hcp-Ru STGB (11-21)[1-100] with Ag solute, substitutional at the most open Ru site, one solute per 0.84 nm² / r²SCAN (remark: this method missed its lab check) / impurity segregation energy with respect to the substitutional position in bulk Ru (negative = attractive) -0.48 eV